DFT results

KAg$_2$AsO$_4$ (I$\bar{4}$2m, no. 121), uniaxially strained by +1.5% along [110] | r²SCAN | calculated smallest direct gap: 1.379 eV
TaNb$_4$N$_5$ (Cm, no. 8), +3% equibiaxial strain in (001), other strain components zero | r²SCAN | average nearest-neighbour interatomic distance: 2.237 Å | shortest Nb–neighbor distance in the first coordination shell: 2.235 Å | distance from niobium to the furthest atom in its first coordination sphere: 2.306 Å
HfGe$_2$SiO$_8$ (Pm, no. 6) | GGA-PBEsol | V/N: 9.8 Å³/atom
Fe3Co2Pd7 (P-4m2) | MACE-MPA-0 (machine-learned potential) | bulk elastic modulus: 176 GPa
K$_4$CrPtF$_{12}$ (R$\bar{3}$m, no. 166), +1.5% (0001) biaxial strain | MACE-MPA-0 (machine-learned potential) | energy difference ΔE with respect to the unstrained lattice: 0.573 meV atom⁻¹ | average in-plane normal stress (+ tensile, − compressive): 0.334 GPa
InAl$_5$N$_6$ (P3m1, no. 156), using the InGa$_5$N$_6$ cell parameters | r²SCAN | average nearest-neighbour interatomic distance: 1.952 Å | mean distance between the aluminum site and the 4 closest atoms: 1.960 Å
Al$_2$InN$_3$ (P$\bar{3}$m1, no. 164), +1% (0001) biaxial strain | PBEsol+D3 | average electron effective mass: 0.34 m_0
SrAgSeH (P4/nmm, no. 129) | GGA-PBE | V/N: 20.2 Å³/atom
W$_3$MoO$_{12}$ (P4/mmm, no. 123), sheared by +1.12% between the [100] and [001] axes | GGA-PBEsol (remark: doubtful: the gap is so narrow that the bands may be inverted) | orientationally averaged effective hole mass (harmonic average): 1.733 m_0
MgPb$_2$TeO$_6$ (Fm$\bar{3}$m, no. 225), -0.75% (001) biaxial strain | PET-OMAD-S (machine-learned potential) | frequency of the lowest Γ-point optical mode (negative values denote imaginary frequencies): -147.3 cm⁻¹
K$_3$NaTe$_2$O$_8$ (P$\bar{3}$m1, no. 164) | GGA-PBEsol | calculated band gap E$_g$: 2.57 eV
W$_4$SSe$_7$ (Pm, no. 6), sheared by +2.4% between the [010] and [001] axes | DFT-LDA | orientationally averaged effective hole mass (harmonic average): 0.823 m_0